Computed values

According to HSE06, the Te–vacancy pair moving on the Si sublattice in diamond cubic Si (path: the lowest for long-range travel, charge 0) (remark: a change of spin could lower the barrier; the same calculation in r2SCAN missed its lab check) has a lowest principal component of the activation elastic dipole tensor, transition state minus the orientation average of the ground state (positive if the crystal expands) of -13.9 eV, an intermediate principal component of the activation elastic dipole, saddle point minus orientation-averaged ground state (positive if it expands the crystal) of -4.4 eV and a ΔP$_{max}$, largest principal elastic dipole of the transition state after subtracting the orientation-averaged ground-state dipole (positive for dilatation of the crystal) of 0.7 eV.

According to PBEsol, Ga migration by the vacancy mechanism in Cu (space group Fm-3m) (path: the lowest for long-range travel, on Cu's site, paired with a vacancy of Cu) (remark: a rival form or path lies close; this method missed its lab check) has a lowest principal component of the activation elastic dipole tensor, transition state minus the orientation average of the ground state (positive if the crystal expands) of -0.8 eV, an intermediate principal component of the activation elastic dipole, saddle point minus orientation-averaged ground state (positive if it expands the crystal) of 0.1 eV and a ΔP$_{max}$, largest principal elastic dipole of the transition state after subtracting the orientation-averaged ground-state dipole (positive for dilatation of the crystal) of 5.8 eV.

According to HSE06, P migration by the interstitial mechanism in Si2N2O (space group Cmc21) (path: the lowest for long-range travel along one line, charge -1) (remark: not checked against measurements) has a lowest principal component of the activation elastic dipole tensor, transition state minus the orientation average of the ground state (positive if the crystal expands) of -8.1 eV, an intermediate principal component of the activation elastic dipole, saddle point minus orientation-averaged ground state (positive if it expands the crystal) of -6.1 eV and a ΔP$_{max}$, largest principal elastic dipole of the transition state after subtracting the orientation-averaged ground-state dipole (positive for dilatation of the crystal) of -0.4 eV.

According to HSE06, interstitial Li diffusion in theta-Al$_{2}$O$_{3}$ (path: the lowest for long-range travel along one line, charge +1) (remark: not checked against measurements) has a lowest principal component of the activation elastic dipole tensor, transition state minus the orientation average of the ground state (positive if the crystal expands) of -2.3 eV, an intermediate principal component of the activation elastic dipole, saddle point minus orientation-averaged ground state (positive if it expands the crystal) of -0.6 eV and a ΔP$_{max}$, largest principal elastic dipole of the transition state after subtracting the orientation-averaged ground-state dipole (positive for dilatation of the crystal) of 5.1 eV.

At the r2SCAN level, interstitial F diffusion in wurtzite GaN (path: the lowest for long-range travel along one line, charge -1) (remark: a rival form or path lies close; not checked against measurements) shows a lowest principal component of the activation elastic dipole tensor, transition state minus the orientation average of the ground state (positive if the crystal expands) of -10.0 eV, an intermediate principal component of the activation elastic dipole, saddle point minus orientation-averaged ground state (positive if it expands the crystal) of 9.3 eV and a ΔP$_{max}$, largest principal elastic dipole of the transition state after subtracting the orientation-averaged ground-state dipole (positive for dilatation of the crystal) of 9.3 eV.

According to PBEsol, the O–vacancy pair moving on the C sublattice in 3C-SiC (path: the lowest for long-range travel, charge +2) (remark: a rival form or path lies close; not checked against measurements) has a lowest principal component of the activation elastic dipole tensor, transition state minus the orientation average of the ground state (positive if the crystal expands) of -14.2 eV, an intermediate principal component of the activation elastic dipole, saddle point minus orientation-averaged ground state (positive if it expands the crystal) of 12.8 eV and a ΔP$_{max}$, largest principal elastic dipole of the transition state after subtracting the orientation-averaged ground-state dipole (positive for dilatation of the crystal) of 18.5 eV.

At the r2SCAN level, H migration by the interstitial mechanism in diamond-cubic Ge (space group Fd-3m) (path: the lowest for long-range travel, charge +1) (remark: this method missed its lab check) shows a lowest principal component of the activation elastic dipole tensor, transition state minus the orientation average of the ground state (positive if the crystal expands) of -3.0 eV, an intermediate principal component of the activation elastic dipole, saddle point minus orientation-averaged ground state (positive if it expands the crystal) of -2.5 eV and a ΔP$_{max}$, largest principal elastic dipole of the transition state after subtracting the orientation-averaged ground-state dipole (positive for dilatation of the crystal) of -1.3 eV.

According to PBEsol, interstitial Na diffusion in rocksalt MgO (path: the lowest for long-range travel, charge +1) (remark: a rival form or path lies close; not checked against measurements) has a lowest principal component of the activation elastic dipole tensor, transition state minus the orientation average of the ground state (positive if the crystal expands) of -15.6 eV, an intermediate principal component of the activation elastic dipole, saddle point minus orientation-averaged ground state (positive if it expands the crystal) of 9.2 eV and a ΔP$_{max}$, largest principal elastic dipole of the transition state after subtracting the orientation-averaged ground-state dipole (positive for dilatation of the crystal) of 12.2 eV.

According to r2SCAN, the Ti–vacancy pair moving on the Sn sublattice in tetragonal rutile SnO$_{2}$ (path: the lowest for long-range travel along one line, charge -4) (remark: not checked against measurements) has a lowest principal component of the activation elastic dipole tensor, transition state minus the orientation average of the ground state (positive if the crystal expands) of -11.3 eV, an intermediate principal component of the activation elastic dipole, saddle point minus orientation-averaged ground state (positive if it expands the crystal) of -5.4 eV and a ΔP$_{max}$, largest principal elastic dipole of the transition state after subtracting the orientation-averaged ground-state dipole (positive for dilatation of the crystal) of 16.0 eV.

At the r2SCAN level, As migration by the interstitial mechanism in HfSiO4 (space group I41/amd) (path: the lowest for long-range travel along one line, charge -1) (remark: a rival form or path lies close; not checked against measurements) shows a lowest principal component of the activation elastic dipole tensor, transition state minus the orientation average of the ground state (positive if the crystal expands) of -12.6 eV, an intermediate principal component of the activation elastic dipole, saddle point minus orientation-averaged ground state (positive if it expands the crystal) of -3.3 eV and a ΔP$_{max}$, largest principal elastic dipole of the transition state after subtracting the orientation-averaged ground-state dipole (positive for dilatation of the crystal) of 12.1 eV.

According to RPBE, Mo migration by the vacancy mechanism in hcp Ru (space group P63/mmc) (path: the lowest for long-range travel, on Ru's site, paired with a vacancy of Ru) (remark: a rival form or path lies close; the same calculation in PBEsol missed its lab check) has a lowest principal component of the activation elastic dipole tensor, transition state minus the orientation average of the ground state (positive if the crystal expands) of 0.9 eV, an intermediate principal component of the activation elastic dipole, saddle point minus orientation-averaged ground state (positive if it expands the crystal) of 6.4 eV and a ΔP$_{max}$, largest principal elastic dipole of the transition state after subtracting the orientation-averaged ground-state dipole (positive for dilatation of the crystal) of 9.6 eV.

At the r2SCAN level, interstitial Pt diffusion in InGaZnO$_{4}$ (space group P2/m) (with its cations ordered, path: the lowest for long-range travel along one line, charge +2) (remark: a rival form or path lies close; not checked against measurements) shows a lowest principal component of the activation elastic dipole tensor, transition state minus the orientation average of the ground state (positive if the crystal expands) of -5.3 eV, an intermediate principal component of the activation elastic dipole, saddle point minus orientation-averaged ground state (positive if it expands the crystal) of 3.4 eV and a ΔP$_{max}$, largest principal elastic dipole of the transition state after subtracting the orientation-averaged ground-state dipole (positive for dilatation of the crystal) of 6.5 eV.

According to HSE06, interstitial P diffusion in monoclinic HfO$_{2}$ (space group P2$_{1}$/c) (path: the lowest for long-range travel within one plane, charge -1) (remark: not checked against measurements) has a lowest principal component of the activation elastic dipole tensor, transition state minus the orientation average of the ground state (positive if the crystal expands) of 3.4 eV, an intermediate principal component of the activation elastic dipole, saddle point minus orientation-averaged ground state (positive if it expands the crystal) of 18.9 eV and a ΔP$_{max}$, largest principal elastic dipole of the transition state after subtracting the orientation-averaged ground-state dipole (positive for dilatation of the crystal) of 23.3 eV.

According to RPBE, interstitial N diffusion in MnP-type NiSi (path: the lowest for long-range travel along one line) (remark: a rival form or path lies close; not checked against measurements) has a lowest principal component of the activation elastic dipole tensor, transition state minus the orientation average of the ground state (positive if the crystal expands) of -6.8 eV, an intermediate principal component of the activation elastic dipole, saddle point minus orientation-averaged ground state (positive if it expands the crystal) of 0.9 eV and a ΔP$_{max}$, largest principal elastic dipole of the transition state after subtracting the orientation-averaged ground-state dipole (positive for dilatation of the crystal) of 10.0 eV.

According to HSE06, interstitial Ga diffusion in wurtzite AlN (space group P6$_{3}$mc) (path: the lowest for long-range travel within one plane, charge +1) (remark: a rival form or path lies close; not checked against measurements) has a lowest principal component of the activation elastic dipole tensor, transition state minus the orientation average of the ground state (positive if the crystal expands) of -1.1 eV, an intermediate principal component of the activation elastic dipole, saddle point minus orientation-averaged ground state (positive if it expands the crystal) of 2.2 eV and a ΔP$_{max}$, largest principal elastic dipole of the transition state after subtracting the orientation-averaged ground-state dipole (positive for dilatation of the crystal) of 5.5 eV.

At the RPBE level, the Zr–vacancy pair moving on the Mo sublattice in Mo (space group Im$\bar{3}$m) (path: the lowest for long-range travel) (remark: the same calculation in PBEsol missed its lab check) shows a lowest principal component of the activation elastic dipole tensor, transition state minus the orientation average of the ground state (positive if the crystal expands) of -3.7 eV, an intermediate principal component of the activation elastic dipole, saddle point minus orientation-averaged ground state (positive if it expands the crystal) of 1.5 eV and a ΔP$_{max}$, largest principal elastic dipole of the transition state after subtracting the orientation-averaged ground-state dipole (positive for dilatation of the crystal) of 3.0 eV.

At the PBEsol level, Cl migration by the interstitial mechanism in cubic BAs (space group F-43m) (path: the lowest for long-range travel, charge +1) (remark: not checked against measurements) shows a lowest principal component of the activation elastic dipole tensor, transition state minus the orientation average of the ground state (positive if the crystal expands) of -5.4 eV, an intermediate principal component of the activation elastic dipole, saddle point minus orientation-averaged ground state (positive if it expands the crystal) of -4.6 eV and a ΔP$_{max}$, largest principal elastic dipole of the transition state after subtracting the orientation-averaged ground-state dipole (positive for dilatation of the crystal) of 14.2 eV.

At the r2SCAN level, interstitial Ga diffusion in α-quartz SiO$_{2}$ (path: the lowest for long-range travel along one line, charge +3) (remark: a rival form or path lies close; not checked against measurements) shows a lowest principal component of the activation elastic dipole tensor, transition state minus the orientation average of the ground state (positive if the crystal expands) of -4.2 eV, an intermediate principal component of the activation elastic dipole, saddle point minus orientation-averaged ground state (positive if it expands the crystal) of -2.3 eV and a ΔP$_{max}$, largest principal elastic dipole of the transition state after subtracting the orientation-averaged ground-state dipole (positive for dilatation of the crystal) of 3.2 eV.

According to HSE06, interstitial N diffusion in ZB GaAs (path: the lowest for long-range travel, charge 0) (remark: the same calculation in r2SCAN missed its lab check) has a lowest principal component of the activation elastic dipole tensor, transition state minus the orientation average of the ground state (positive if the crystal expands) of -2.5 eV, an intermediate principal component of the activation elastic dipole, saddle point minus orientation-averaged ground state (positive if it expands the crystal) of -0.8 eV and a ΔP$_{max}$, largest principal elastic dipole of the transition state after subtracting the orientation-averaged ground-state dipole (positive for dilatation of the crystal) of 6.0 eV.

At the HSE06 level, the Hf–vacancy pair moving on the La sublattice in hexagonal La$_{2}$O$_{3}$ (path: the lowest for long-range travel within one plane, charge -2) (remark: a rival form or path lies close; not checked against measurements) shows a lowest principal component of the activation elastic dipole tensor, transition state minus the orientation average of the ground state (positive if the crystal expands) of 5.9 eV, an intermediate principal component of the activation elastic dipole, saddle point minus orientation-averaged ground state (positive if it expands the crystal) of 9.4 eV and a ΔP$_{max}$, largest principal elastic dipole of the transition state after subtracting the orientation-averaged ground-state dipole (positive for dilatation of the crystal) of 26.7 eV.

According to HSE06, interstitial H diffusion in ordered Hf$_{0.5}$Zr$_{0.5}$O$_{2}$ (space group Pc) (an ordered alloy, path: the lowest for long-range travel along one line, charge -1) (remark: a rival form or path lies close; not checked against measurements) has a lowest principal component of the activation elastic dipole tensor, transition state minus the orientation average of the ground state (positive if the crystal expands) of -13.7 eV, an intermediate principal component of the activation elastic dipole, saddle point minus orientation-averaged ground state (positive if it expands the crystal) of -2.0 eV and a ΔP$_{max}$, largest principal elastic dipole of the transition state after subtracting the orientation-averaged ground-state dipole (positive for dilatation of the crystal) of 7.8 eV.

According to r2SCAN, interstitial Fe diffusion in β-Ga$_{2}$O$_{3}$ (path: the lowest for long-range travel along one line, charge +2) (remark: a rival form or path lies close; the supercell may bias an open shell's anisotropy; not checked against measurements) has a lowest principal component of the activation elastic dipole tensor, transition state minus the orientation average of the ground state (positive if the crystal expands) of -11.5 eV, an intermediate principal component of the activation elastic dipole, saddle point minus orientation-averaged ground state (positive if it expands the crystal) of -8.9 eV and a ΔP$_{max}$, largest principal elastic dipole of the transition state after subtracting the orientation-averaged ground-state dipole (positive for dilatation of the crystal) of 4.5 eV.

According to RPBE, interstitial C diffusion in fcc Ir (path: the lowest for long-range travel) (remark: the same calculation in PBEsol missed its lab check) has a lowest principal component of the activation elastic dipole tensor, transition state minus the orientation average of the ground state (positive if the crystal expands) of -6.4 eV, an intermediate principal component of the activation elastic dipole, saddle point minus orientation-averaged ground state (positive if it expands the crystal) of 12.2 eV and a ΔP$_{max}$, largest principal elastic dipole of the transition state after subtracting the orientation-averaged ground-state dipole (positive for dilatation of the crystal) of 12.2 eV.

At the PBEsol level, interstitial F diffusion in bixbyite In$_{2}$O$_{3}$ (space group Ia$\bar{3}$) (path: the lowest for long-range travel, charge -1) (remark: not checked against measurements) shows a lowest principal component of the activation elastic dipole tensor, transition state minus the orientation average of the ground state (positive if the crystal expands) of -2.8 eV, an intermediate principal component of the activation elastic dipole, saddle point minus orientation-averaged ground state (positive if it expands the crystal) of 1.0 eV and a ΔP$_{max}$, largest principal elastic dipole of the transition state after subtracting the orientation-averaged ground-state dipole (positive for dilatation of the crystal) of 6.4 eV.